DFT results

| crystal | case | theory | remark | result |
|---|---|---|---|---|
| w-aluminum nitride | Zr$_\text{Al}$–Ti$_\text{Al}$ complex, charge -2 | DFT-r2SCAN | - | Bader charge of N (one atom 3.0 Å from the defect's centre) -2.30 e; Bader charge of Al (one atom 3.3 Å from the defect's centre) 2.39 e; Bader charge of Al (one atom 3.6 Å from the defect's centre) 2.39 e; Bader charge of N (one atom 3.6 Å from the defect's centre) -2.33 e; Bader charge of N (one atom 4.1 Å from the defect's centre) -2.40 e; Bader charge of Al (mean over 2 atoms 4.2 Å from the defect's centre) 2.39 e |
| β-Si3N4(0001) with 6.0 OH and 6.0 NH per nm² | N atom (in C11H24N3Zr; bonded to 2 C and Zr; N-C 1.45 Å, N-Zr 2.06 Å) of reacted ZrCp(NMe2)3 (turned into C11H24N3Zr (with H from the slab, on O)), coverage 0.67 per nm² | r2SCAN on r2SCAN+rVV10 geometries | the surface is metastable, as it has a lower form; other products may be lower | Bader charge of N (ground state) -1.27 e; Bader charge of N (with the core hole, counting its charge) -1.20 e; adsorbate's gain of Bader electrons with the core hole (which overstates the charge transfer) 0.09 |